Relaxed structures from a DFT study of Sn in place of one Ni atom 4.3 Å below the Al-terminated NiAl(100) surface

They can include metastable forms, forms that only their symmetry keeps from distorting, and reference structures, such as a clean host or a free molecule. Many lattices were held, and may come from another functional. Learned potentials proposed many of the starting structures, and made any amorphous part.

A slab (40 Al, 31 Ni and 1 Sn atoms), relaxed in rev-vdW-DF2 with the first 24 atoms held:
72
Lattice="8.1419 0 0 0 8.1419 0 0 0 25" pbc="T T F"
Al 2.035 0 5.5
Al 6.106 0 5.5
Al 0 2.035 5.5
Al 4.071 2.035 5.5
Al 2.035 4.071 5.5
Al 6.106 4.071 5.5
Al 0 6.106 5.5
Al 4.071 6.106 5.5
Ni 0 0 6.939
Ni 4.071 0 6.939
Ni 2.035 2.035 6.939
Ni 6.106 2.035 6.939
Ni 0 4.071 6.939
Ni 4.071 4.071 6.939
Ni 2.035 6.106 6.939
Ni 6.106 6.106 6.939
Al 2.035 0 8.379
Al 6.106 0 8.379
Al 0 2.035 8.379
Al 4.071 2.035 8.379
Al 2.035 4.071 8.379
Al 6.106 4.071 8.379
Al 0 6.106 8.379
Al 4.071 6.106 8.379
Ni 0 0 9.821
Ni 2.035 2.036 9.841
Ni 6.107 2.036 9.841
Ni 0 4.071 9.828
Ni 4.071 4.071 9.821
Ni 2.035 6.106 9.841
Ni 6.107 6.106 9.841
Ni 4.071 0 9.85
Al 2.026 0 11.262
Al 6.115 0 11.262
Al 0 2.032 11.257
Al 4.071 2.044 11.262
Al 2.038 4.071 11.256
Al 6.103 4.071 11.256
Al 0 6.109 11.256
Al 4.071 6.097 11.262
Ni 4.071 0 12.634
Ni 0 0 12.685
Ni 2.013 2.058 12.693
Ni 6.128 2.058 12.693
Ni 0 4.071 12.677
Ni 4.071 4.071 12.685
Ni 2.013 6.084 12.693
Ni 6.129 6.084 12.693
Al 2.01 0 14.099
Al 6.131 0 14.099
Al 4.071 2.061 14.1
Al 4.071 6.081 14.099
Al 0 2.062 14.175
Al 2.008 4.071 14.175
Al 6.133 4.071 14.175
Al 0 6.079 14.175
Ni 4.071 0 15.438
Ni 2.07 2 15.581
Ni 6.071 2 15.581
Ni 2.07 6.141 15.581
Ni 6.071 6.141 15.581
Ni 0 0 15.743
Ni 4.071 4.071 15.743
Al 2.1 -0.001 16.981
Al 6.042 0 16.981
Al 4.071 1.971 16.981
Al 0 2.099 16.96
Al 1.972 4.071 16.961
Al 6.17 4.071 16.96
Al 0 6.043 16.96
Al 4.071 6.17 16.98
Sn 0 4.07 18.966

A slab (40 Al, 31 Ni and 1 Sn atoms), relaxed in rev-vdW-DF2 with the first 24 atoms held:
72
Lattice="8.1419 0 0 0 8.1419 0 0 0 25" pbc="T T F"
Al 2.035 0 5.5
Al 6.106 0 5.5
Al 0 2.035 5.5
Al 4.071 2.035 5.5
Al 2.035 4.071 5.5
Al 6.106 4.071 5.5
Al 0 6.106 5.5
Al 4.071 6.106 5.5
Ni 0 0 6.939
Ni 4.071 0 6.939
Ni 2.035 2.035 6.939
Ni 6.106 2.035 6.939
Ni 0 4.071 6.939
Ni 4.071 4.071 6.939
Ni 2.035 6.106 6.939
Ni 6.106 6.106 6.939
Al 2.035 0 8.379
Al 6.106 0 8.379
Al 0 2.035 8.379
Al 4.071 2.035 8.379
Al 2.035 4.071 8.379
Al 6.106 4.071 8.379
Al 0 6.106 8.379
Al 4.071 6.106 8.379
Ni 0 0 9.844
Ni 4.071 0 9.794
Ni 0 4.071 9.794
Ni 2.041 2.041 9.853
Ni 6.101 2.041 9.853
Ni 4.071 4.071 9.875
Ni 2.041 6.101 9.853
Ni 6.101 6.101 9.853
Al 2.143 0 11.202
Al 5.999 0 11.202
Al 0 2.143 11.202
Al 0 5.999 11.202
Al 4.071 2.049 11.316
Al 2.048 4.071 11.316
Al 6.093 4.071 11.315
Al 4.071 6.094 11.315
Ni 4.07 0 12.715
Ni 0 4.07 12.716
Ni 4.071 4.071 12.749
Ni 2.011 2.011 12.785
Ni 6.131 2.011 12.785
Ni 2.01 6.131 12.786
Ni 6.131 6.131 12.786
Sn 0 0 12.882
Al 4.071 2.051 14.233
Al 2.051 4.071 14.233
Al 6.092 4.071 14.232
Al 4.07 6.092 14.232
Al 2.28 0.002 14.398
Al 5.861 0.001 14.398
Al 0.001 2.28 14.398
Al 0 5.861 14.398
Ni 8.141 8.14 15.513
Ni 4.072 4.073 15.644
Ni 2.043 2.043 15.77
Ni 6.101 2.042 15.767
Ni 2.042 6.101 15.766
Ni 6.099 6.1 15.765
Ni 4.07 0.003 16.093
Ni 0.002 4.07 16.093
Al 1.932 0 17.188
Al 6.208 0 17.187
Al 0 1.932 17.188
Al 4.073 2.109 17.161
Al 2.108 4.074 17.161
Al 6.037 4.072 17.16
Al 4.071 6.038 17.159
Al 0 6.208 17.187
